PBEsol predicts that C substituting for B in LuFe4B in #191 (1 in 6) has a substitution energy E_sub of 0.60 eV.
HSE06 gives Mn substituting for Mo (next to 6 Al and 8 Mo) in Mo4Al3 in #139 (1 in 20) a substitution energy E_sub of 2.13 eV.
HSE06 predicts that Se substituting for Te (site 2 of 4) in CdHg2Te3 in #25 (1 in 12) has a substitution energy E_sub of 0.02 eV.
r²SCAN gives V substituting for Cr in TiCr in P63/mmc (1 in 18) a substitution energy E_sub of -0.04 eV.
PBEsol predicts that Ni substituting for Zr in ZrSiO4 in I41/amd (1 in 6) has a substitution energy E_sub of 12.86 eV.
HSE06+D3(BJ) gives Al substituting for Sn in ZrSnS2Se2 in #164 (1 in 4) (remark: doubtful: it includes the strain energy of another functional's geometry) a substitution energy E_sub of -0.54 eV.
PBEsol gives S substituting for P (site 2 of 5) in In5AlP5Sb in #156 (1 in 15) (remark: doubtful) a substitution energy E_sub of 0.14 eV.
PBEsol gives Hf substituting for Sc (10-fold site) in Sc3FeSi3 in #12 (1 in 18) a substitution energy E_sub of -0.09 eV.
r2SCAN+SOC gives Pb substituting for Sn (site 1 of 2) in InSn3Te4 in P4/mmm (1 in 12) (remark: doubtful: it includes the strain energy of another functional's geometry) a substitution energy E_sub of -0.30 eV.
MACE-MPA-0 (machine-learned potential) gives N substituting for S (next to 1 Be and 3 Zn) in BeCdZn2S4 in #160 (1 in 16) a substitution energy E_sub of 2.05 eV.
r²SCAN gives Cu substituting for Al in B2 ruthenium aluminide (1 in 16) a substitution energy E_sub of 2.39 eV.
MACE-MPA-0 (machine-learned potential) gives Te substituting for Se (site 1 of 7) in a sheet of In2Ga6Se7S (1 in 14) a substitution energy E_sub of 0.46 eV.
r2SCAN+rVV10+SOC gives Br substituting for Se (site 2 of 3) in HfSn3S5Se3 in Cm (1 in 6) (remark: doubtful: it includes the strain energy of another functional's geometry) a substitution energy E_sub of -0.52 eV.
LDA gives Cl substituting for Te in HgTe in F-43m (1 in 16) (remark: doubtful) a substitution energy E_sub of -0.07 eV.
vdW-DF2 predicts that Mn substituting for Mo (site 3 of 3) in Mo3Rh5 in Amm2 (1 in 12) (remark: doubtful: it includes the strain energy of another functional's geometry) has a substitution energy E_sub of 0.04 eV.
r²SCAN gives Cl substituting for O in Cs2TeO2F4 in #12 (1 in 8) a substitution energy E_sub of 0.88 eV.